Crystal	Space group	Theory	Result
Sr3AgVO6	R-3c	PBE+U	volume 14.4 Å³ per atom
PdNiGe	P3m1	MACE-MPA-0 (machine-learned potential)	elastic constant C44 24.47 GPa